Calculated properties

1. Si at the Σ5 (210)[001] symmetric tilt grain boundary in bcc Mo, one solute atom per 0.89 nm²: DFT (PBEsol) (remark: the same calculation in r2SCAN missed its lab check) segregation energy from a substitutional site in bulk Mo (negative if bound) (most stable site) -1.27 eV